Calculated properties

[SG4] rubidium vanadium nitride (RbVN2) (Fd-3m, No. 227) (remark: doubtful): ε(0) = 65.6
[optPBE-vdW] Ir-Co-Rh compound Ir3Co4Rh (P4mm, No. 99): cell volume per atom = 12.8 A^3/atom
[RPA@r²SCAN] W-Pd-Ni compound WPd2Ni2 (C2/m, No. 12): ΔE_f = -0.05 eV/atom
[PET-OMat-S (machine-learned potential)] LiPt3 (Pm-3m): compression modulus = 191 GPa
[AM05] TaCu (R-3m) (remark: doubtful: it includes the strain energy of another functional's geometry): E − E(CsCl-type) = 82.97 meV/atom
[GGA-PBEsol] W-Rh-Ni compound W2RhNi8 (C2/m, No. 12): ΔE_f = -0.10 eV/atom
[r²SCAN+D3(BJ)] C4H8N10O8 (P-1, No. 2), (001) in-plane biaxial strain of +1.5%: largest H–ligand distance in the first coordination shell = 1.036 Å, lattice strain Δd/d_0 of the (001) planes = -1.610 %
[GGA-PBEsol] UAuP2 (I4/mmm) (remark: doubtful): net magnetization = 0.05 μB/atom